{"formula": "the product complex of the gas-phase reaction Hf(MeCp)2(CH3)2 + SiH(NH2)3 → HfH(MeCp)(CH3)2 + Si(NH2)3(cyclo[C(CH3)CHCHCHCH])", "case": "singlet; second reactant: a molecular model of a hydride on nitride; surface modeled: silicon nitride", "xc": "ωB97X-D3(BJ)", "bond order (Mayer) of the longer extra hafnium–nitrogen bond joining the two reactants": 0.34, "net charge of the first reactant fragment from Hirshfeld population analysis [e]": -0.18}